Simulation summary

HSE06 predicts that TiGeO4 (P2/c) has a computed least direct gap of 4.25 eV and a computed band gap with spin-orbit coupling of 3.94 eV.

r2SCAN+rVV10 predicts that the (010) ordered Mg0.5Cd0.5SiP2 surface (Pc, no. 7) has an ionization energy of 5.7 eV.

HSE06 gives Cd(NH3)2F2 (C2/m) a computed band gap of 5.3 eV.

a fit to the RPA's screening (on r2SCAN's bands) gives Al2SrLiN3 (P63/mmc, no. 194) an inverse range of the screening of 1.34 Å⁻¹.

r2SCAN gives MnReO5 (P-1) a volume of 11 Å³/atom.

PBEsol predicts that Zr6Sc6Sr2BaSb6S3 (Immm, no. 71) has a shear modulus of 38 GPa and a Young's modulus of 97 GPa.

r2SCAN predicts that Ni7Hf (Fm-3m, no. 225) has a volume of 12 Å³/atom.

r2SCAN gives Ni4Ti3Si4 (Immm, no. 71) a volume of 13 Å³/atom.

r2SCAN+rVV10 predicts that YHI2 (P63/mmc, no. 194) has a formation energy of -1.4 eV/atom.

r2SCAN predicts that the (11-21) AlAuY2O5 surface (P-6m2, no. 187) has a surface energy of 1.1 J/m2.

HSE06 predicts that ordered K1.5Na0.5Mg3SnO6 (C2/m, no. 12) has a computed band gap of 5.1 eV.

HSEsol predicts that Mg5GdSr5LiO12 (P21/m, no. 11) has a volume of 13 Å³/atom.